Simulation summary

We ran rev-vdW-DF2//r2SCAN+rVV10 on a neutral S atom on C's site in H-covered C(110) diamond (surface cell area 1.07 nm²) (remark: r2SCAN+rVV10 missed its lab check; a carrier lies partly on the slab's underside; its electronic state is in doubt; the dopant has lost some of that site's bonds; the reference's carrier lies at the surface, so it depends on that one's depth) and found that its segregation energy E(atomic layer 2) − E(atomic layer 5) is -2.07 eV.